Computed values

Ti2MnRh2CuGa2 (space group P-4m2), neutral Mn-on-Rh antisite (8-fold site), 32-atom cell, from the pure elements
functional: r2SCAN+rVV10
defect formation enthalpy ΔH_f: 1.56 eV

monoclinic ordered SnSi2.5Ge0.5C3 (space group #8)
functional: DFT (PBEsol)
electronic density of states near the Fermi level (within about 0.4 eV): 0.099 states/eV per atom

(11-20) hexagonal Ba2Au2SnAs surface (space group #187), film 9.2 angstroms in thickness
functional: TM
electronic density of states near the Fermi level (within about 0.2 eV): 0.617 states/eV per atom

(001) pyrite-type SiN2 surface, film 4.4 angstroms in thickness
functional: HSE06 hybrid DFT
calculated E_g: 4.46 eV

ThOHCl (space group R-3m)
functional: HSE06+D3(BJ)
calculated maximum gap around the Fermi energy: 5.251 eV
calculated HOMO-LUMO gap: 5.251 eV

Cr3Si-type Nb3Si, manganese on the silicon site (MnSi), 25% Mn doping
functional: r2SCAN+SOC
electronic density of states near the Fermi level (within about 0.4 eV): 0.856 states/eV per atom

cubic BaIn2O4 (space group #227)
functional: r2SCAN meta-GGA
remark: doubtful
harmonic mean of the directional hole effective masses: 4.242 m0

EuRu2Si2 (space group I4/mmm)
functional: DFT (PBEsol)
total magnetic moment per atom: 1.37 μB per atom

(11-20) rhombohedral YScPd4Sn2 surface (space group #166), film 4.6 angstroms in thickness
functional: HSE06 hybrid DFT
remark: doubtful
electronic density of states near the Fermi level (within about 0.2 eV): 0.291 states/eV per atom

tetragonal ordered Ba0.25Ca0.75Se (space group #123)
functional: rev-vdW-DF2
remark: doubtful: it includes the strain energy of another functional's geometry
E_f: -2.04 eV per atom

tetragonal HfTiPt9In (space group #139)
functional: PET-OMAD-S (machine-learned potential)
G_VRH: 93.94 GPa
Hill-averaged Young's modulus: 246.9 GPa
maximum zone-centre vibrational frequency of the computational cell: 232.5 1/cm
mixing energy relative to Ti2Pt9In and Hf2Pt9In in the P4/mmm structure: 5.883 meV per atom
VRH Poisson's ratio: 0.314
speed of sound (longitudinal, polycrystalline): 4.301 km/s

cubic Laves phase HfFe2, tantalum on the hafnium site (TaHf), 25% Ta doping
functional: optB86b-vdW
electronic density of states near the Fermi level (within about 0.4 eV): 1.010 states/eV per atom
spin polarisation in the vicinity of the Fermi level: -18.19 %
net spin magnetisation per cell: 12.15 Bohr magnetons
highest spin magnetic moment among all atomic sites: 1.715 Bohr magnetons

tetragonal HfPt2Ni (space group #123), scandium on the hafnium site (ScHf), site fraction 1/8
functional: r2SCAN+rVV10
remark: doubtful
electronic density of states near the Fermi level (within about 0.4 eV): 0.233 states/eV per atom

tetragonal Ni2AuIn (space group #119)
functional: HSE06 hybrid DFT
electronic density of states near the Fermi level (within about 0.2 eV): 0.343 states/eV per atom
average electron speed at the Fermi level: 8.196 10⁵ m/s

(010) orthorhombic SrCa2Te3 surface (space group #71), film 16.1 angstroms in thickness
functional: r2SCAN meta-GGA
calculated lowest direct bandgap: 2.151 eV

K3H2F (space group Immm), (100) surface, 7.7 Å film
functional: HSE06 hybrid DFT
VBM depth below vacuum: 4.13 eV

(100) tetragonal CaMnRuGe2 surface (space group #119), film 4.0 angstroms in thickness
functional: PBEsol+DMFT
calculated E_g: 0.00 eV

(100) beta-PbO2 surface, film 12.5 angstroms in thickness
functional: N12
calculated E_g: 0.25 eV
measured: bulk PbO2 (β, P42/mnm): optical gap 1.7 eV

rhombohedral Mg2AgO6I (space group #146)
functional: HSE12s+SOC
remark: doubtful
calculated maximum gap around the Fermi energy: 2.753 eV

(100) tetragonal Fe4Pt4Ni surface (space group #139), film 12.1 angstroms in thickness
functional: DFT (PBEsol)
total magnetic moment per atom: 1.52 μB per atom

In3Al2P2As3 (space group Cm)
functional: HSE06 hybrid DFT
unit-cell parameter a: 7.154 Å
unit-cell edge length b: 4.131 Å
cell length c: 17.09 Å
calculated density: 4.548 g/cm^3
average nearest-neighbour interatomic distance: 2.497 Å
average bond length from Al to its 4 closest atoms: 2.479 Å

orthorhombic Mg4LaZn (space group #51), neutral vacancy on the magnesium sublattice (VMg) (next to 2 La, 8 Mg and 2 Zn), 24 atoms per supercell
functional: r2SCAN meta-GGA
average nearest-neighbor outward relaxation at the defect site: -0.026 Å
largest displacement of a host atom: 0.174 Å

orthorhombic Sc4ZnS2 (space group #63)
functional: r2SCAN meta-GGA
unit-cell parameter a: 3.662 Å
unit-cell edge length b: 11.93 Å
cell length c: 12.54 Å

hexagonal Al5BN6 (space group #189)
functional: r2SCAN+rVV10
remark: doubtful: the cell and its end members may not have kept one structure
mixing energy relative to BN and AlN in the P-6m2 structure: 135.2 meV per atom

tetragonal La3Cu2BiO8 (space group #99), gold on the copper site (AuCu) (site 1 of 2), site fraction 1/4
functional: r2SCAN meta-GGA
remark: doubtful
spin polarisation in the vicinity of the Fermi level: -8.16 %

tetragonal Na2TiGeO5 (space group #129), neutral hydrogen interstitial (H_i), 36 atoms per supercell
functional: HSE06 hybrid DFT
calculated maximum gap around the Fermi energy: 3.529 eV
calculated HOMO-LUMO gap: 1.810 eV
net spin magnetisation per cell: 1 Bohr magnetons
highest spin magnetic moment among all atomic sites: 0.685 Bohr magnetons

(11-20) trigonal Sc2O surface (space group #164), film 8.0 angstroms in thickness
functional: r2SCAN meta-GGA
average nearest-neighbour interatomic distance: 2.125 Å
separation of the film's two opposite outermost atomic planes: 6.447 Å
minimum nearest-neighbour distance: 2.028 Å

(110) tetragonal Ta2Ir2AlSb surface (space group #122), film 8.6 angstroms in thickness
functional: r2SCAN meta-GGA
surface energy: 2.35 J m-2

(110) cubic CdSe surface (space group #216), film 4.3 angstroms in thickness
functional: PBE0@PBE
VBM depth below vacuum: 6.70 eV
measured: CdSe (phase not stated): ionisation energy 6.62 eV (single crystal, (110) face, 1x1 surface)

monoclinic HfSi2 (space group #15), zinc on the silicon site (ZnSi) (next to 6 Hf and 2 Si), site fraction 1/20
functional: DFT (PBEsol)
ΔE_sub: 0.25 eV

W3MoS5Te3 (space group Pm), N substituting for S (site 4 of 5), 1 in 10
functional: r2SCAN+D3(BJ)
ΔE_sub: 1.33 eV

matlockite-type BaFI (space group P4/nmm)
functional: AM05
calculated E_g: 4.23 eV